Calculated properties

Crystal  Space group  Method  Calculated band gap [eV]
BiCuO2  R-3m, #166  HSE06  1.66
K4Pt2B  I4/mmm, #139  r2SCAN  0.00